Calculated properties

WBr3Cl (P-1, triclinic)
functional: HSE06 hybrid DFT
max. abs. magnetic moment per W atom (within atomic spheres): 1.26 Bohr magnetons

ErVF6 (Fm-3m, cubic)
functional: HSE06 hybrid DFT
remark: 4f moments left out
max. abs. magnetic moment per V atom (within atomic spheres): 1.55 Bohr magnetons

InGa4S7 (Pmn2_1, orthorhombic)
functional: HSE06 hybrid DFT
max. abs. magnetic moment per In atom (within atomic spheres): 0.22 Bohr magnetons

olivine Co2SiO4
functional: HSE06 hybrid DFT
max. abs. magnetic moment per Co atom (within atomic spheres): 2.63 Bohr magnetons
measured: ordered moment 3.3 μB (orthorhombic, for Co, 4.2 K)

InCrF3 (P-1, triclinic)
functional: HSE06 hybrid DFT
max. abs. magnetic moment per Cr atom (within atomic spheres): 2.89 Bohr magnetons

SrIrO3 (R-3c, rhombohedral)
functional: HSE06 hybrid DFT
max. abs. magnetic moment per Ir atom (within atomic spheres): 0.50 Bohr magnetons
max. abs. magnetic moment per O atom (within atomic spheres): 0.11 Bohr magnetons

hexagonal K2CrF6
functional: HSE06 hybrid DFT
max. abs. magnetic moment per Cr atom (within atomic spheres): 1.63 Bohr magnetons

C20H22CuN4O8 (P-1, triclinic)
functional: HSE06 hybrid DFT
max. abs. magnetic moment per Cu atom (within atomic spheres): 0.77 Bohr magnetons

RbNa2CrO4 (I-42m, tetragonal)
functional: HSE06 hybrid DFT
max. abs. magnetic moment per Cr atom (within atomic spheres): 0.80 Bohr magnetons

MnFeF5 (C2/c, monoclinic)
functional: HSE06 hybrid DFT
max. abs. magnetic moment per Mn atom (within atomic spheres): 4.16 Bohr magnetons
max. abs. magnetic moment per Fe atom (within atomic spheres): 4.08 Bohr magnetons
max. abs. magnetic moment per F atom (within atomic spheres): 0.11 Bohr magnetons

V2O3 (Iba2, orthorhombic)
functional: HSE06 hybrid DFT
max. abs. magnetic moment per V atom (within atomic spheres): 1.54 Bohr magnetons
measured: V2O3 (phase not stated): ordered moment 1.2 μB (for V, antiferromagnetic insulating phase)

CuMn2V3(PO4)6 (P1)
functional: HSE06 hybrid DFT
max. abs. magnetic moment per Mn atom (within atomic spheres): 4.34 Bohr magnetons
max. abs. magnetic moment per Cu atom (within atomic spheres): 0.82 Bohr magnetons
max. abs. magnetic moment per V atom (within atomic spheres): 0.81 Bohr magnetons